Simulation summary

- clean (010)-oriented NiSi surface (Pnma convention, b shorter than a and c), C atom (in C2H5; bonded to 3 H and C; one of 2 alike) of reacted GaEt3 (split into C2H5Ga (on Ni) and 2 × C2H5 (on Si)), adsorption density 0.89 nm⁻²: PBEsol ΔSCF on r2SCAN+rVV10 geometries (remark: its lab check passed, but had no case like this; the thin slab distorts; the surface is metastable, as it has a lower form; other products may be lower) C 1s core-level binding energy relative to E_F (calibrated against one experimental peak) 284.39 eV
- surface-bound SiHCH₃ on silicon-terminated NbSi₂(101̄2): optB88-vdW//rev-vdW-DF2 (remark: the same calculation in rev-vdW-DF2 missed its lab check) E_form (ref. CH₄(g), SiH₄(g), H₂(g)) -0.56 eV